ZnHgS2 (P3m1), at the lattice parameters of ZnHgSe2 / HSE06 hybrid DFT / calculated bandgap: 0.95 eV
Y3C (R-3c), at the lattice parameters of Y3O / r2SCAN meta-GGA (remark: doubtful) / ab-plane electron-phonon resistivity at 300 K: 258.5 μΩ·cm / e-ph resistivity at 300 K (I ∥ c): 226.9 μΩ·cm / λ: 1.346 / electronic mean free path ℓ at 300 K: 0.911 nm
C15 Cr2Zr (Fd-3m) / optPBE-vdW / calculated bandgap: 0.00 eV
InGa2Al3As6 (P3m1), +1.5% (0001) biaxial strain / r2SCAN meta-GGA / elastic strain energy: 5.308 meV per atom / average in-plane normal stress (+ tensile, − compressive): 2.328 GPa
ScKF4 (P4/mmm) / r2SCAN meta-GGA (remark: doubtful) / hole effective mass (harmonic mean over directions): 2.256 m_0
Cd3Hg2Zn3S8 (P3m1), pressure: 1.5 GPa / HSE06 hybrid DFT / a-axis lattice constant: 4.003 angstrom / lattice parameter c: 26.47 angstrom / crystal density: 5.385 g/cm³ / mean nearest-neighbour distance: 2.428 angstrom / shortest Zn–neighbor distance in the first coordination shell: 2.326 angstrom / maximum distance from Zn to its first-shell neighbors: 2.414 angstrom
ScIr2Ga (Fm-3m) / DFT (PBEsol) (remark: without LO-TO splitting) / highest Γ-point phonon frequency: 289 1/cm
HfTiNi6 (Cmmm) / r2SCAN meta-GGA / density of electronic states g(E) within roughly 0.2 eV on either side of the Fermi level: 0.706 states/eV per atom
MgHgZn2Te4 (P3m1) / DFT (PBEsol) / formation enthalpy: -0.42 eV atom⁻¹
Cd6S3SeTe2 (C2/m) / DFT (PBEsol) / volume: 22.5 Å³ per atom
lead metaniobate (C2/m), +3% (001) biaxial strain / DFT (PBEsol) / lowest ω_opt(Γ) (< 0 if imaginary): 48.13 1/cm
Na3Li3TePo2 (Imm2), +0.75% strain applied along the [001] axis / PBEsol+D3(BJ) / elastic strain energy: 0.143 meV per atom / uniaxial stress (+ tensile, − compressive): 0.217 GPa